Simulation summary

fcc Al (001) surface, 10.1 Å thick layer
functional: GGA-PBE
surface formation energy: 0.97 J/m²
measured: Al (Fm-3m): mean surface energy 1.08 J/m² (polycrystal)

monoclinic Pd2GeSi (010) surface (space group #11), 6.9 Å thick layer
functional: GGA-PBEsol
surface formation energy: 1.44 J/m²

PdNiGe2 (space group P21/m), (010) surface, 7.0 Å film
functional: PET-OMat-S (machine-learned potential)
surface formation energy: 1.12 J/m²

hexagonal CuCo (11-20) surface (space group #187), 3.7 Å thick layer
functional: MEAM (force field)
surface formation energy: 1.71 J/m²